tetragonal NaLaHf₂O₆ (P4/mmm) by SevenNet-0 (machine-learned potential) -> lowest optical phonon frequency at Γ (imaginary shown as negative) -64.96 1/cm
Ruddlesden-Popper Eu₃Ti₂O₇ by PBE+U -> magnetic moment per atom 1.8 μB/atom
hexagonal Zr₂Mn₁₂As₇ (P6̄) by DFT (PBE) -> maximum spin magnetic moment on a single atom 3.080 Bohr magnetons
orthorhombic ordered Hf₀.₂₅Zr₀.₅Ti₀.₂₅O₂ (Pmm2) by DFT (PBE) -> calculated band gap 2.7 eV
MoTe₂, freestanding sheet, +0.5% in-plane biaxial strain by Stillinger-Weber (force field) -> lowest optical phonon frequency at Γ (imaginary shown as negative) 116.8 1/cm
tetragonal TiWRu₂ (P4/mmm), +3% equibiaxial strain in (001), other strain components zero by PET-OMAD-S (machine-learned potential) -> strain energy 42.61 meV atom⁻¹, ⟨σ∥⟩ (tension positive) 14.91 GPa
cubic ZrNF (F4̄3m) by DFT (PBEsol) -> heat of formation -2.4 eV/atom
Mg3P2 (P-3m1) by PET-OMAD-S (machine-learned potential) -> C44 31.54 GPa, Poisson's ratio (Voigt–Reuss–Hill average) 0.304, longitudinal sound speed in the polycrystalline material 6.525 km/s, S-wave velocity of the polycrystalline material 3.464 km/s, ΘD (elastic) 430.2 K
orthorhombic ScCdInO₄ (Imma), -1.5% uniaxial strain parallel to [100] by r2SCAN meta-GGA (remark: doubtful) -> hole conductivity effective mass (directional harmonic mean) 2.889 m0
cubic Zr₆Mn₇Al₁₆ (Fm3̄m) by DFT (PBE) -> magnetic moment per atom 0.6 μB/atom
PbSnS2 (P4/mmm) by DFT-LDA (remark: doubtful) -> C44 22.42 GPa, Poisson's ratio (Voigt–Reuss–Hill average) 0.259, longitudinal sound speed in the polycrystalline material 4.106 km/s, S-wave velocity of the polycrystalline material 2.341 km/s, ΘD (elastic) 269.2 K
rhombohedral ordered Hg₀.₄Mg₀.₆S₀.₈Se₀.₂ (R3m) by WC -> calculated band gap 0.2 eV